Compound	System	Functional	Remark	Result
Ru-rich 1/2[1 -1 1](2 1 0) APB in CsCl-type RuAl	-	r2SCAN + Landauer transport	this method missed its lab check on pure metals' clean boundaries	specific resistance 1.91 fΩ m²; mean electron reflection probability 71.9 %; Landauer conductance per area 0.3762 ×10¹⁵ S/m²
Σ5 (001) twist grain boundary in fcc Ir	-	r2SCAN + Landauer transport	this method missed its lab check	specific resistance 0.603 fΩ m²; mean electron reflection probability 55.0 %; Landauer conductance per area 0.9116 ×10¹⁵ S/m²
B20 CoSi(001) / about 10 Å of melt-quenched TaN / B20 CoSi(001) junction	the lowest in energy of 3 small samples, listed from the bottom up, close-packed rows parallel	LDA + Landauer transport	the same calculation in r2SCAN missed its lab check on sharp joins of pure metals; a learned potential made the glass; sensitive to the cell, as the crystal has few channels; its magnetic state is unsure	specific resistance 54.9 fΩ m²; mean electron reflection probability 81.1 %; Landauer conductance per area 0.01478 ×10¹⁵ S/m²
fcc rhodium(111) / fcc iridium(111)	the lowest in energy of 3 small samples, listed from the bottom up, strained by up to 0.6%, close-packed rows parallel, with about 50% of the atoms exchanged at random between the two interfacial planes	PBEsol + spin-orbit coupling + Landauer transport	the same calculation in r2SCAN missed its lab check on sharp joins of pure metals; the mixing is imposed, and needn't be stable	specific resistance 0.0901 fΩ m²; mean electron reflection probability (incident from the lower Rh) 21.2 %; mean electron reflection probability (incident from the upper Ir) 8.95 %; Landauer conductance per area 1.673 ×10¹⁵ S/m²
fcc Cu(111) / fluorite PtAl2(110) junction	listed from the bottom up, matched at 14:3 surface cells, strained by up to 2.4%, each crystal's close-packed rows turned from the last one's by 4°	PBEsol + Landauer transport	the same calculation in r2SCAN missed its lab check on sharp joins of pure metals; an idealized interface	specific resistance 0.440 fΩ m²; mean electron reflection probability (incident from the lower Cu) 38.9 %; mean electron reflection probability (incident from the upper PtAl2) 21.2 %; Landauer conductance per area 0.6828 ×10¹⁵ S/m²
asymmetric 43.1° grain boundary (3 -15 5)/(13 -9 3) (Σ37) in bcc Mo	-	PBEsol + Landauer transport	the same calculation in r2SCAN missed its lab check	specific resistance 0.979 fΩ m²; mean electron reflection probability (incident from the (3 -15 5) grain) 55.5 %; mean electron reflection probability (incident from the (13 -9 3) grain) 54.3 %; Landauer conductance per area 0.5603 ×10¹⁵ S/m²
the asymmetric 50° grain boundary (-3 0 1)/(-5 -1 8) in C11b MoSi2	-	PBEsol + Landauer transport	the same calculation in r2SCAN missed its lab check on pure metals' clean boundaries; sensitive to the cell, as the crystal has few channels; a form of nearly equal energy has another resistance	specific resistance 38.5 fΩ m²; mean electron reflection probability (incident from the (-3 0 1) grain) 82.6 %; mean electron reflection probability (incident from the (-5 -1 8) grain) 85.3 %; Landauer conductance per area 0.02182 ×10¹⁵ S/m²
Σ83 (735)[11-2] symmetric tilt grain boundary in fcc Rh	-	r2SCAN + Landauer transport	this method missed its lab check	specific resistance 0.470 fΩ m²; mean electron reflection probability 51.8 %; Landauer conductance per area 1.101 ×10¹⁵ S/m²